* orthorhombic Zr<sub>6</sub>Ta<sub>3</sub>Ir<sub>2</sub>Rh (Cmmm, no. 65): PBEsol cell volume per atom 18.4 Å^3/atom
* ZrTa2VSi2 (Cm): r2SCAN+SOC cell volume per atom 16.1 Å^3/atom
* B2 MnPd (Pm-3m, no. 221): rVV10 (remark: not the ground state; doubtful) Fermi-surface average of v<sub>F</sub> 4.778 10⁵ m/s
* orthorhombic AlBNP (Pmc2<sub>1</sub>, no. 26): PBEsol0 calculated electronic band gap 2.25 eV
* orthorhombic HfSnO<sub>4</sub> (Cmmm, no. 65), +1% (001) biaxial strain: PBEsol cell volume per atom 12.5 Å^3/atom
* orthorhombic Y<sub>2</sub>TiIn<sub>2</sub> (Immm, no. 71), at the lattice parameters of Y<sub>2</sub>ScIn<sub>2</sub>: HSE06 average DOS within approximately ±0.2 eV of the Fermi level 0.400 states/eV per atom, spin polarization near E<sub>F</sub> 26.24 %, largest local magnetic moment (spin contribution) 1.564 μB
* monoclinic Sr<sub>6</sub>Ag<sub>3</sub>AlSn<sub>2</sub> (C2, no. 5), +1% [001] uniaxial strain: r2SCAN (remark: without LO-TO splitting) top zone-centre optical mode 216 cm-1
* AlInGa4PAs5 (Pmm2): HSE06 calculated electronic band gap 1.51 eV
* monoclinic Ca<sub>2</sub>SiSe<sub>5</sub> (Cm, no. 8): SevenNet-l3i5 (machine-learned potential) lowest q = 0 optical phonon frequency ν<sub>opt</sub> (minus sign if imaginary) 42.83 cm-1
* tetragonal CaLaRh<sub>2</sub> (P4/mmm, no. 123): OFR2 cell volume per atom 21.0 Å^3/atom
* CsKBe2Br6 (Cm): PET-OMat-S+D3(BJ) (machine-learned potential) shear modulus (VRH average) 6.66 GPa, Young's modulus (Voigt–Reuss–Hill average) 16.87 GPa, maximum zone-centre vibrational frequency of the computational cell 542.4 cm-1, enthalpy of mixing ΔH<sub>mix</sub> from the Cmc21 end members CsBeBr<sub>3</sub> and KBeBr<sub>3</sub> 2.033 meV per atom, VRH Poisson's ratio 0.267, polycrystalline longitudinal sound velocity 2.407 km s⁻¹
* ScV2N (Cmmm): PBEsol (remark: without LO-TO splitting) top zone-centre optical mode 679 cm-1